Calculations on magnesium-site lithium (LiMg) in β-Mg2P2O7 in C2/m, monoclinic with DFT-HSE06 (remark: further charges may be stable) yield a (0/-1) defect level above the top of the valence band of 0.79 eV and a (0/-1) defect level below the bottom of the conduction band of 6.71 eV.
With DD-RSH-CAM, we obtain for a hydrogen-site vacancy (VH) in C2H8NNaO6P2 in P-1, triclinic (2i position, fractional coordinates 0.25, 0.92, 0.98) a (+1/-1) defect level above the top of the valence band of 3.68 eV and a (+1/-1) defect level below the bottom of the conduction band of 6.19 eV.
With r2SCAN+rVV10 with HSE06 band edges, we obtain for an yttrium-site vacancy (VY) in YSbS3 in P21/m, monoclinic (remark: further charges may be stable) a (+3/+1) defect level above the top of the valence band of 0.15 eV, a (+3/+1) defect level below the bottom of the conduction band of 1.23 eV, a (+1/-1) defect level above the top of the valence band of 0.31 eV, a (+1/-1) defect level below the bottom of the conduction band of 1.07 eV, a (-1/-3) defect level above the top of the valence band of 0.36 eV and a (-1/-3) defect level below the bottom of the conduction band of 1.02 eV.
Calculations on hydrogen at an interstitial site (H_{i}) in Mg6CdZnO8 in P4/mmm, tetragonal with DFT-HSE06 yield a (+1/-1) defect level above the top of the valence band of 2.68 eV and a (+1/-1) defect level below the bottom of the conduction band of 0.29 eV.
With DFT-r2SCAN, we obtain for a pair made of silicon-site magnesium and silicon-site magnesium (MgSi–MgSi) in 4H-SiC (remark: Mg_Si–Mg_Si can rearrange into a lower defect) a (+1/0) defect level above the top of the valence band of 0.01 eV, a (0/-1) defect level above the top of the valence band of 0.40 eV, a (-1/-2) defect level above the top of the valence band of 0.73 eV and a (-2/-3) defect level above the top of the valence band of 1.21 eV.
With DD-RSH-CAM, we obtain for interstitial H in CaY2O4 in Cmcm a (+1/-1) defect level above the top of the valence band of 4.97 eV and a (+1/-1) defect level below the bottom of the conduction band of 1.20 eV.
Calculations on a sulfur-site vacancy (VS) in Mg4TeSe2S in P-4m2, tetragonal with r2SCAN+rVV10 with HSE06 band edges yield a (+2/+1) defect level above the top of the valence band of 1.12 eV, a (+2/+1) defect level below the bottom of the conduction band of 1.74 eV, a (+1/0) defect level above the top of the valence band of 1.20 eV and a (+1/0) defect level below the bottom of the conduction band of 1.66 eV.
Calculations on bismuth-site nickel (NiBi) in Rb3Ac2BiS6 in C2/m, monoclinic with DFT-HSE06 yield a (-1/-2) defect level above the top of the valence band of 2.26 eV and a (-1/-2) defect level below the bottom of the conduction band of 1.49 eV.
With DFT-HSE06, we obtain for zinc-site chromium (CrZn) in ordered Cd0.25Zn0.75Se in P-43m, cubic a (+1/0) defect level above the top of the valence band of 0.44 eV and a (+1/0) defect level below the bottom of the conduction band of 1.66 eV.
Calculations on Sn on As's site in Ba3As14 in P21/c (site 4e at 0.34 0.72 0.72) with DD-RSH-CAM (remark: further charges may be stable) yield a (0/-1) defect level above the top of the valence band of 0.44 eV and a (0/-1) defect level below the bottom of the conduction band of 1.38 eV.
Calculations on germanium-site antimony (SbGe) in K2ZrGe2O7 in C2/c, monoclinic with r2SCAN with HSE06 band edges (remark: further charges may be stable) yield a (+1/-1) defect level above the top of the valence band of 3.70 eV and a (+1/-1) defect level below the bottom of the conduction band of 2.24 eV.
Calculations on S vacancy in KCu4AsS4 in P21 (site 2a at 0.34 0.44 0.95) with r2SCAN with HSE06 band edges (remark: further charges may be stable) yield a (+1/0) defect level above the top of the valence band of 0.86 eV and a (+1/0) defect level below the bottom of the conduction band of 1.39 eV.